First-principles data

SnGa2MgN4 [I-42m]
functional: DFT-r2SCAN
harmonic mean of the directional hole effective masses: 0.421 m0